tetragonal SnGeC₁₄ (P4̄m2), +0.5% (001) biaxial strain
functional: HSE06
calculated lowest direct band-gap energy E_dir: 2.862 eV

tetragonal ScYN₂ (P4/mmm)
functional: r²SCAN0
calculated band gap Eg: 1.87 eV

1T-platinum diselenide (P3̄m1)
functional: PBE+D3(BJ)
remark: without LO-TO splitting
ω_max(Γ): 217 1/cm

CaMgS2 (R-3m)
functional: GW (G₀W₀@PBE)
calculated band gap Eg: 4.48 eV

monoclinic InTl₄AlSb₆ (Cm)
functional: PET-OMAD-S (machine-learned potential)
mean atomic volume: 34.9 Å³ per atom

tetragonal MgCdTe₂ (P4̄m2), ε_[001] = -2.4%, uniaxial
functional: SevenNet-l3i5 (machine-learned potential)
mean atomic volume: 35.3 Å³ per atom

rhombohedral InSbSeTe₂ (R3m), ε_[11̄00] = -0.75%, uniaxial
functional: PET-OMat-S+D3(BJ) (machine-learned potential)
mean atomic volume: 28.7 Å³ per atom

rhombohedral MgZnSe₂ (R3m), +1.5% (0001) biaxial strain
functional: PBEsol
calculated lowest direct band-gap energy E_dir: 1.530 eV

Ag3Cu4Al3 (P3m1), +4.5% biaxial strain in the (0001) plane
functional: PBEsol
average DOS within approximately ±0.2 eV of the Fermi level: 0.280 states/eV per atom
avg. in-plane stress (+ = tension): 6.092 GPa

tetragonal NbCrN₂ (P4/mmm), ε_[100] = -3%, uniaxial
functional: LDA
net magnetic moment μ: 0.55 μB/atom

monoclinic Pt₂CoNi (P2/m)
functional: SevenNet-l3i5 (machine-learned potential)
remark: without LO-TO splitting
ω_max(Γ): 269 1/cm

InAl5N5Sb (P3m1)
functional: r2SCAN
E_form: -0.99 eV/atom

tetragonal Pb₃S₂Se (I4/mmm)
functional: PET-OMAD-S (machine-learned potential)
E_form: -0.54 eV/atom

monoclinic InGaAl₂N₄ (Pm), +0.75% (010) biaxial strain
functional: PBEsol
longest N bond length in the first coordination shell: 2.164 Å
εzz (z normal to the (010) plane): -0.502 %

tetragonal HfRuNiSi₂ (I4̄m2)
functional: PBE
mean atomic volume: 14.5 Å³ per atom

HfZr3Ti2N6 (Cm), +0.5% biaxial strain in the (001) plane
functional: RPBE
calculated band gap Eg: 0.00 eV